{"formula": "SiGe", "sg": "P4122", "case": "(001) surface, 6.9 Å film, hydrogen-capped", "xc": "PBEsol", "slab thickness between the outermost non-H nuclei [angstrom]": 5.380, "minimum pair distance r_min (H atoms omitted) [angstrom]": 2.338}
{"formula": "SnGe", "sg": "P63mc", "case": "(10-10) surface, 11.2 Å film, hydrogen-capped", "xc": "r2SCAN", "slab thickness between the outermost non-H nuclei [angstrom]": 9.875, "minimum pair distance r_min (H atoms omitted) [angstrom]": 2.633}
{"formula": "GeSi₅", "sg": "P2/c", "case": "(001)-oriented surface, 12.3 Å film, hydrogen-capped", "xc": "PBEsol", "slab thickness between the outermost non-H nuclei [angstrom]": 10.81, "minimum pair distance r_min (H atoms omitted) [angstrom]": 2.336}
{"formula": "ordered Sn₀.₅Ge₀.₂₅Si₀.₂₅", "sg": "Ama2", "case": "(100)-oriented surface, 8.5 Å film, hydrogen-capped", "xc": "r2SCAN", "slab thickness between the outermost non-H nuclei [angstrom]": 6.918, "minimum pair distance r_min (H atoms omitted) [angstrom]": 2.377}
{"formula": "Ge₂Sn", "sg": "Cmcm", "case": "(001)-oriented surface, 6.9 Å film, hydrogen-capped", "xc": "r2SCAN", "slab thickness between the outermost non-H nuclei [angstrom]": 4.588, "minimum pair distance r_min (H atoms omitted) [angstrom]": 2.456}
{"formula": "4H-Ge", "sg": "P63/mmc", "case": "(10-11) surface, 10.9 Å film, hydrogen-capped", "xc": "PBEsol", "slab thickness between the outermost non-H nuclei [angstrom]": 10.60, "minimum pair distance r_min (H atoms omitted) [angstrom]": 2.435}
{"formula": "ordered Si₀.₅Sn₀.₅", "sg": "Fmmm", "case": "(001)-oriented surface, 5.5 Å film, hydrogen-capped", "xc": "r2SCAN", "slab thickness between the outermost non-H nuclei [angstrom]": 3.671, "minimum pair distance r_min (H atoms omitted) [angstrom]": 2.428}
{"formula": "Si", "sg": "P2₁/m", "case": "(010)-oriented surface, 5.8 Å film, hydrogen-capped", "xc": "HSE06", "slab thickness between the outermost non-H nuclei [angstrom]": 3.953, "minimum pair distance r_min (H atoms omitted) [angstrom]": 2.308}
{"formula": "ordered Sn₀.₂₅Si₀.₂₅Ge₀.₅", "sg": "P-3m1", "case": "(10-10)-oriented surface, 3.6 Å film, hydrogen-capped", "xc": "r2SCAN", "slab thickness between the outermost non-H nuclei [angstrom]": 2.390, "minimum pair distance r_min (H atoms omitted) [angstrom]": 2.330}